First-principles data

r2SCAN+rVV10 shifted to the HSE06 gap gives C6H6CdN4 (P-1) a RI at 589 nm (57° from the c axis) of 1.62, a RI at 589 nm (51° from the c axis) of 1.65 and a refractive index at 589 nm in a direction 35° from the b axis of 1.71. r2SCAN shifted to the HSE06 gap gives ZnThN2 (R-3m) an ordinary-ray index of refraction at a wavelength of 589 nm of 2.49 and a refractive index along the c axis at 589 nm of 2.63. r2SCAN+U shifted to the HSE06 gap gives NaV2O5 (Pmn2_1) a refractive index along the a axis at 589 nm of 2.15, a refractive index n_b at 589 nm of 2.19 and a refractive index along the c axis at 589 nm of 4.60. r2SCAN+rVV10 shifted to the HSE06 gap predicts that C8H11N5O3 (P-1) has a refractive index at 589 nm for light polarized at 39° to a of 1.48, a RI at 589 nm (45° from the c axis) of 1.87 and a refractive index at 589 nm for light polarized in a second direction, also 45° from c of 1.96. r2SCAN shifted to the HSE06 gap predicts that Ba2La3Cu2CmO10 (Amm2) has a refractive index along the a axis at 589 nm of 2.15, a refractive index n_b at 589 nm of 2.10 and a refractive index along the c axis at 589 nm of 2.13. r2SCAN shifted to the HSE06 gap gives KTaSiS5 (P-1) a refractive index at 589 nm for light polarized at 14° to a of 2.41, a refractive index at 589 nm in a direction 22° from the b axis of 2.52 and a RI at 589 nm (42° from the c axis) of 2.73. r2SCAN shifted to the HSE06 gap predicts that CsMoO2F3 (Imma) has a refractive index along the a axis at 589 nm of 1.84, a refractive index n_b at 589 nm of 1.60 and a refractive index along the c axis at 589 nm of 1.70. r2SCAN shifted to the HSE06 gap gives Na3LiBe2H8 (P-3m1) an ordinary-ray index of refraction at a wavelength of 589 nm of 1.73 and a refractive index along the c axis at 589 nm of 1.71. r2SCAN+rVV10 shifted to the HSE06 gap gives ordered Sr3Sb0.5P1.5 (P2_1/m) a refractive index n_b at 589 nm of 3.07, a RI at 589 nm (25° from the c axis) of 3.36 and a refractive index at 589 nm for light polarized at 42° to a of 3.65. r2SCAN shifted to the HSE06 gap+SOC gives K3TlCl4 (I4/mmm) an ordinary-ray index of refraction at a wavelength of 589 nm of 1.78 and a refractive index along the c axis at 589 nm of 1.73. r2SCAN shifted to the HSE06 gap gives Na2OsO4 (P-62m) an ordinary-ray index of refraction at a wavelength of 589 nm of 2.28 and a refractive index along the c axis at 589 nm of 2.48. r2SCAN shifted to the HSE06 gap gives Ba2LaBiO6 (I4/m) an ordinary-ray index of refraction at a wavelength of 589 nm of 2.08 and a refractive index along the c axis at 589 nm of 2.12. r2SCAN+rVV10 shifted to the HSE06 gap gives C11H13N3O3 (P-1) a RI at 589 nm (34° from the c axis) of 1.67, a refractive index at 589 nm in a direction 29° from the b axis of 1.70 and a refractive index at 589 nm for light polarized at 33° to a of 1.87. r2SCAN+U shifted to the HSE06 gap gives PbNiUO6 (P312) an ordinary-ray index of refraction at a wavelength of 589 nm of 2.55 and a refractive index along the c axis at 589 nm of 2.47. r2SCAN+U shifted to the HSE06 gap gives NaCo(CO3)2 (R-3) an ordinary-ray index of refraction at a wavelength of 589 nm of 2.09 and a refractive index along the c axis at 589 nm of 1.70. r2SCAN+U shifted to the HSE06 gap predicts that Mn5W(PO4)6 (P1) has a refractive index at 589 nm for light polarized at 66° to a of 1.97, a RI at 589 nm (45° from the c axis) of 2.10 and a refractive index at 589 nm for light polarized at 26° to a of 2.18. r2SCAN shifted to the HSE06 gap predicts that Ti4SnO10 (P-1) has a refractive index at 589 nm in a direction 49° from the b axis of 2.33, a refractive index at 589 nm for light polarized at 39° to a of 2.37 and a RI at 589 nm (19° from the c axis) of 2.53. r2SCAN shifted to the HSE06 gap predicts that Mg3PN (R-3c) has an ordinary-ray index of refraction at a wavelength of 589 nm of 2.98 and a refractive index along the c axis at 589 nm of 3.00. r2SCAN+rVV10 shifted to the HSE06 gap gives C8H4MnO4 (P2/c) a RI at 589 nm (10° from the c axis) of 1.60, a refractive index at 589 nm for light polarized at 35° to a of 1.97 and a refractive index n_b at 589 nm of 2.00. r2SCAN+rVV10 shifted to the HSE06 gap predicts that NaErMgCl6 (P-31c) has an ordinary-ray index of refraction at a wavelength of 589 nm of 1.73 and a refractive index along the c axis at 589 nm of 1.71. r2SCAN+rVV10 shifted to the HSE06 gap gives Cs3YSb2 (Ibam) a refractive index along the a axis at 589 nm of 3.11, a refractive index n_b at 589 nm of 3.21 and a refractive index along the c axis at 589 nm of 3.06. r2SCAN+rVV10 shifted to the HSE06 gap predicts that BeSnF4 (P2_1/m) has a RI at 589 nm (28° from the c axis) of 1.62, a refractive index n_b at 589 nm of 1.66 and a refractive index at 589 nm for light polarized at 32° to a of 1.67. r2SCAN shifted to the HSE06 gap predicts that SrBiPuO6 (P-31c) has an ordinary-ray index of refraction at a wavelength of 589 nm of 2.58 and a refractive index along the c axis at 589 nm of 2.15. r2SCAN+U shifted to the HSE06 gap predicts that VP3O9 (Cc) has a refractive index n_b at 589 nm of 1.64, a refractive index along the c axis at 589 nm of 1.66 and a n(589 nm) for E ⊥ bc of 1.66.